Relaxed structures from a DFT study of a free-standing (112) film of 8 cation layers cut from tetragonal (P42/nmc) Hf0.5Zr0.5O2; indexed on a 3.6 × 3.6 × 5.2 Å cell, Hf and Zr in alternate planes, with 1 × (O replaced by 2 F) on each face per 37 Å² cell

They can include metastable forms, forms that only their symmetry keeps from distorting, and reference structures, such as a clean host or a free molecule. Many lattices were held, and may come from another functional. Learned potentials proposed many of the starting structures, and made any amorphous part.

A film (4 F, 8 Hf, 30 O and 8 Zr atoms), relaxed in r2SCAN+rVV10:
50
Lattice="5.0625 0 0 0 7.2434 0 0 0 30.3" pbc="T T F"
F 2.462 3.603 6.988
F 0.889 1.268 8.588
O 3.866 5.821 8.626
Hf 2.632 4.131 8.818
O 1.424 5.84 8.846
Zr 2.675 0.205 9.086
O 3.456 2.173 9.249
O 0.903 3.646 9.866
Zr 0.107 5.646 10.362
Hf 0.057 1.961 10.526
O 3.911 0.093 10.756
O 1.388 0.311 10.789
O 3.469 4.45 10.77
O 3.907 2.219 12.198
O 0.854 5.132 12.238
O 1.363 2.386 12.349
Hf 2.627 0.552 12.501
Zr 2.651 4.052 12.589
O 3.371 6.003 13.094
O 0.825 0.233 13.569
Zr 0.12 2.194 14.066
Hf 0.118 5.677 14.177
O 3.909 3.87 14.319
O 3.323 1.148 14.4
O 1.381 3.996 14.465
O 3.912 6.016 15.834
O 0.791 1.622 15.9
O 1.377 6.143 15.982
Hf 2.649 4.336 16.123
Zr 2.651 0.576 16.234
O 3.355 2.536 16.732
O 0.84 4.009 17.208
Zr 0.118 5.96 17.711
Hf 0.095 2.217 17.799
O 3.893 0.383 17.952
O 1.374 0.55 18.101
O 3.385 4.88 18.063
O 3.916 2.456 19.511
O 1.377 2.675 19.544
O 0.938 5.563 19.53
Hf 2.585 0.806 19.774
Zr 2.637 4.364 19.938
O 3.431 6.365 20.436
O 0.924 0.595 21.055
Zr 0.141 2.562 21.214
O 3.953 4.171 21.454
Hf 0.099 5.88 21.482
F 3.418 1.5 21.712
O 1.333 4.189 21.673
F 4.987 6.405 23.312

A film (4 F, 8 Hf, 30 O and 8 Zr atoms), relaxed in r2SCAN+rVV10:
50
Lattice="5.0625 0 0 0 7.2434 0 0 0 30.3" pbc="T T F"
F 1.844 4.204 7.002
O 0.953 2.064 8.636
F 4.005 4.931 8.585
O 3.415 2.225 8.836
Hf 2.176 3.839 8.844
Zr 2.185 0.525 9.037
O 1.46 5.85 9.26
O 4.031 0.08 9.896
Hf 4.746 2.104 10.352
Zr 4.813 5.565 10.532
O 0.981 3.722 10.655
O 1.458 0.898 10.846
O 3.52 3.917 10.765
O 4.035 1.525 12.219
O 1.008 5.861 12.207
Zr 2.271 4.156 12.443
O 3.545 6.018 12.361
Hf 2.282 0.41 12.658
O 1.56 2.363 13.104
O 4.105 3.878 13.542
Hf 4.802 5.8 14.067
Zr 4.791 2.074 14.157
O 1.002 0.223 14.326
O 3.536 0.362 14.445
O 1.563 4.749 14.413
O 1.005 2.405 15.855
O 4.094 5.262 15.887
O 3.533 2.543 15.974
Zr 2.26 0.691 16.143
Hf 2.271 4.21 16.233
O 1.574 6.132 16.757
O 4.093 0.404 17.194
Hf 4.813 2.357 17.642
O 1.014 3.993 17.938
Zr 4.803 5.853 17.857
O 1.505 1.242 18.082
O 3.541 4.148 18.094
O 3.991 1.867 19.454
O 0.988 6.093 19.537
O 3.512 6.288 19.644
Zr 2.282 4.444 19.768
Hf 2.216 0.663 19.947
O 1.501 2.687 20.402
O 3.994 4.161 21.038
Zr 4.717 2.242 21.263
O 0.885 0.541 21.464
Hf 4.709 6.171 21.455
O 3.486 0.702 21.664
F 1.476 5.08 21.713
F 4.384 5.804 23.298

A film (4 F, 8 Hf, 30 O and 8 Zr atoms), relaxed in r2SCAN+rVV10:
50
Lattice="5.0625 0 0 0 7.2434 0 0 0 30.4" pbc="T T F"
F 2.384 7.213 6.989
F 3.946 4.873 8.59
O 1.039 2.181 8.686
Zr 2.265 0.482 8.828
O 3.489 2.189 8.895
Hf 2.254 3.785 9.17
O 1.448 5.718 9.269
O 4.017 0.007 9.896
Hf 4.811 1.985 10.402
Zr 4.871 5.573 10.564
O 1.41 0.756 10.826
O 1.01 3.647 10.817
O 3.543 3.897 10.821
O 4.022 1.491 12.251
O 1.01 5.803 12.271
O 3.547 5.987 12.415
Hf 2.264 0.38 12.637
Zr 2.284 4.116 12.562
O 1.559 2.307 13.156
O 4.11 3.832 13.609
Hf 4.796 5.777 14.105
Zr 4.79 2.019 14.224
O 1.002 0.179 14.352
O 3.531 0.329 14.491
O 1.556 4.697 14.476
O 0.999 2.352 15.91
O 4.087 5.226 15.925
O 3.533 2.501 16.048
Zr 2.258 0.66 16.177
Hf 2.266 4.147 16.295
O 1.578 6.092 16.79
O 4.09 0.373 17.243
Hf 4.795 2.301 17.763
Zr 4.816 5.808 17.839
O 1.017 3.937 17.985
O 1.491 1.189 18.15
O 3.542 4.121 18.131
O 3.942 1.923 19.574
O 1.011 6.027 19.579
O 3.541 6.277 19.585
Zr 2.34 4.35 19.837
Hf 2.281 0.696 19.997
O 1.485 2.673 20.502
O 3.981 4.205 21.13
Hf 4.786 6.14 21.232
O 0.959 0.491 21.505
Zr 4.798 2.198 21.574
O 3.572 0.501 21.717
F 1.417 5.053 21.811
F 4.934 2.713 23.411

A film (4 F, 8 Hf, 30 O and 8 Zr atoms), relaxed in r2SCAN+rVV10:
50
Lattice="5.0625 0 0 0 7.2434 0 0 0 30.3" pbc="T T F"
F 2.278 3.789 6.982
F 1.292 1.262 7.969
O 3.91 5.816 8.598
Hf 2.714 4.136 8.796
Zr 2.704 0.3 8.932
O 1.498 5.853 8.942
O 3.673 2.233 9.023
O 1.267 3.643 10.191
Zr 0.096 5.788 10.329
O 3.917 0.198 10.645
O 1.371 0.65 10.599
Hf 4.923 2.19 10.651
O 3.834 4.208 10.738
O 3.584 2.128 12.198
O 1.056 5.633 12.152
Hf 2.44 0.432 12.413
Zr 2.468 4.043 12.388
O 1.078 2.426 12.531
O 3.487 5.961 12.721
O 1.144 0.263 14.006
O 3.744 3.875 14.023
Hf 4.965 5.869 14.095
O 3.699 0.66 14.33
Zr 5.022 2.252 14.263
O 1.236 4.296 14.375
O 1.285 2.142 15.847
O 3.934 5.692 15.857
Hf 2.542 4.163 15.966
Zr 2.593 0.532 16.089
O 3.832 2.555 16.178
O 1.458 6.087 16.299
O 4.133 0.454 17.408
O 1.435 3.925 17.698
Hf 0.03 2.352 17.808
Zr 0.069 5.967 17.819
O 3.992 4.258 18.022
O 1.468 0.81 18.098
O 3.807 2.153 19.47
Zr 2.657 4.217 19.584
O 3.655 6.263 19.551
O 1.136 5.753 19.658
Hf 2.421 0.659 19.912
O 1.327 2.729 20.112
O 3.93 4.202 21.187
O 1.028 0.533 21.308
Hf 4.877 6.13 21.267
Zr 4.885 2.265 21.49
O 3.666 0.582 21.633
F 1.114 5.165 22.353
F 0.218 2.58 23.318
